Simulation summary

compound	system	theory	remark	ΔE‡_elec(gas) contribution to ΔG‡ (25 °C) [kJ/mol]	ΔΔG‡_solv (continuum model, 25 °C) [kJ/mol]	ZPE contribution to ΔG‡ at 25 °C [kJ/mol]	thermal enthalpy correction to ΔG‡ (excluding ZPE) at 25 °C [kJ/mol]	entropic barrier −TΔS‡ at 25 °C [kJ/mol]
oxidation of the Ge–Sn bond in the GeSn cluster model Ge(OH)₃-SnH₃ by H₂O₂ in aqueous solution	3 further explicit waters, etchant at 1 mol/L, multistep oxidation	ωB97M-V/SMD//B3LYP-D4	this method missed its lab check; probably too high, as this functional overestimates saddles with a long O-O bond	-35.6	107.6	0.3	-3.0	59.9